Calculated properties

When the reaction Cu(CH3)* + H* → Cu* + CH4* on Al-terminated θ-CuAl2(001) is calculated with harmonic transition-state theory on rev-vdW-DF2 (remark: this method missed its lab check on barriers; the surface itself rearranges; the saddle is only one stage's, and another may be higher; DFT didn't follow the whole path), the 300 °C reverse rate constant per site at unit coverages, log10(k/s⁻¹) is 2.7.
When a Hf atom (in Cl3Hf; bonded to 3 Cl, and to 2 O of the surface) of the adsorbed product of the step O-H* + HfCl4 → O-HfCl3* + HCl on hydroxyl-terminated bixbyite In₂O₃(111) with 3.4 bridging OH groups per square nanometer (θ = 0.56 nm⁻²) is calculated with HSE06 ΔSCF on r²SCAN+rVV10 geometries (remark: not checked against measurements; the product may have lower forms; less sure for a transition metal in a compound), the Hf 4f7/2 binding energy shift relative to Hf bonded to 4 Cl in gas-phase HfCl₄ is -3.04 eV.
We ran PBEsol on r²SCAN+rVV10 geometries on B-doped rutile TiO₂ with 2 B replacing Ti and 1 O vacancy per 8 formula units (lowest-energy config. found, stress = 0, SG P1, ideal rutile axes, a ≤ b) (remark: this method missed its lab check; the rutile cell is probably only metastable) and found that its optical dielectric constant ε_opt (E ∥ a) is 5.18, its clamped-ion permittivity along the b axis is 4.98 and its clamped-ion dielectric constant in the c direction is 6.49.
We ran vdW-DF2 on SiCl₂ on an otherwise clean Rh(111) surface (associative (non-dissociative) adsorption at 1.01 nm⁻²) (remark: the same calculation in r2SCAN+rVV10 missed its lab check; at best metastable, as a reacted form is lower in r2SCAN+rVV10) and found that its adsorption energy, negative when adsorption is favourable is -2.45 eV.
We ran B3LYP-D4/C-PCM with no outer waters on the aqueous [Pd(C₆H₅N₃)(H₂O)₃]²⁺ ion (square planar, singlet, ligand bound by 1 ring N, protonated at ring N; ligand, in any protonation state: benzotriazole) and found that its largest harmonic vibrational wave number ν̃ is 3771 1/cm.
When an O atom (bonded to 1 In, 1 Ga and 1 Zn; 3.07 Å from the defect) at an O vacancy holding one H (charge +1; as H on metal; the missing O was bonded to 1 In and 2 Ga; nearest metals Ga at 1.8 Å, In at 2.0 Å, Ga at 2.7 Å, Zn at 3.2 Å and In at 3.3 Å) in amorphous In-Ga-Zn oxide (In:Ga:Zn = 2:1:1) is calculated with DFT-r2SCAN (remark: not checked against measurements; a learned potential made the glass; without the cell's charged background, about 0.2 eV higher per unit of positive charge; with the core hole its sign may differ), the initial-state ΔBE(O 1s) vs. the O mean in the defect-free film is 0.04 eV and the initial-state O 1s core-level binding energy shift relative to the same atom in the defect-free structure is -0.09 eV.
We ran DFT-PBEsol on Ruddlesden-Popper Ca3Hf2O7 ((001) film at -2% biaxial strain, space group Cmc21) (remark: not checked against measurements) and found that its deformation energy vs. the unstressed lattice is 145.1 meV per formula unit and its average in-plane stress (tensile positive) is -5.9 GPa.
We ran r²SCAN+rVV10 on w-Al₀.₇₅Sc₀.₂₅N:(Be,O) with Be substituting 2.08% of cations and O substituting 2.08% of anions (no applied stress, one SQS realization with cell contents Al₃₅Sc₁₂BeN₄₇O) and found that its mean BEC of Al perpendicular to c is 2.61 e, its mean Z*zz of Al (z ∥ c) is 2.73 e, its mean BEC of Sc perpendicular to c is 2.97 e, its mean Z*zz of Sc (z ∥ c) is 3.27 e, its mean BEC of Be perpendicular to c is 1.75 e and its mean Z*zz of Be (z ∥ c) is 1.92 e.